optB88-vdW//rev-vdW-DF2 predicts that CH₂CH* on Al-terminated NiAl(100) (remark: the same calculation in rev-vdW-DF2 missed its lab check) has a formation energy relative to CH₄(g) and H₂(g) of 1.12 eV.